{"compound": "bixbyite In2O3", "system": "Ni(In), charge -1, spin 1, on the In site with 6 O at a mean 2.18 Å, about S6 symmetry, nucleus: In with 6 O at 2.11 to 2.25 Å, 3.81 Å from the atom with the most spin, mean of 6 alike", "method": "r²SCAN on HSE06 geometries", "e²Qq/h of ¹¹⁵In [MHz]": 129, "Voronoi spin population of the atom [electrons]": 0.002}
{"compound": "InGaZnO4", "space_group": "P2/m", "system": "Ir(Ga), Ga and Zn ordered in rows, charge +3, spin 1/2, about Cs symmetry, nucleus: In with 6 O at 2.15 to 2.33 Å, 3.73 Å from the atom with the most spin", "method": "r²SCAN on HSE06 geometries", "e²Qq/h of ¹¹⁵In [MHz]": 205, "Voronoi spin population of the atom [electrons]": -0.001}